Simulation summary

formula  system  method  remark  ¹⁷O C_Q [MHz]
a-InGaZnO4 model prepared by cooling at 270 K/ps  O atom (bonded to 3 In at 2.02 to 2.11 Å), defect-free, quenched sample 6  HSE06 on r²SCAN geometries  such values missed their lab check; a learned potential made the glass  4.83